Co3Ge2 (R-3m, #166) by r²SCAN -> bulk modulus B 153 GPa
GeSi11C12(11-20) surface (P31m, #157) by r²SCAN -> specific surface energy 2.56 J/m²
BiSc2SbO8 (P2/c) by an optimally tuned hybrid (PBE-based) -> tuned short-range exact-exchange admixture 27.3 %, WF spread Ω for the orbital used to tune the hybrid 0.95 Å²
Rb4CrSe4 (P42/nmc, #137) by r²SCAN+rVV10 -> density ρ 3.71 g/cc, formation energy ΔEcp relative to the most competing phases 3 meV atom⁻¹, crystal binding energy relative to isolated atoms 3.15 eV per atom
Mo2O3 (R-3c), (0001) surface, on: cation by r²SCAN+U -> cation-site CO adsorption energy -0.63 eV, cation-site H2O adsorption energy -0.89 eV, adsorption energy difference (CO minus H2O) at a metal or metalloid cation site 0.26 eV
Zr5CN4 (I4/m) by r²SCAN -> atomic volume 12.3 A^3/atom
Ti9Ge2N8 (P63/mmc, #194) by r²SCAN -> calculated energy gap 0.00 eV
AcSn3(10-11) surface (P63/mmc, #194) by r²SCAN -> specific surface energy 0.47 J/m²